DFT results

Q: What does r2SCAN give for HfFe5 (space group F-43m) (remark: without LO-TO splitting)?
A: The highest Γ-point phonon frequency is 409 1/cm.

Q: What does HSE06 give for MgIn2Se2Te2 (space group C2) (-1.2% biaxial strain in the (001) plane)?
A: The cell volume per atom is 32.1 Å3/atom.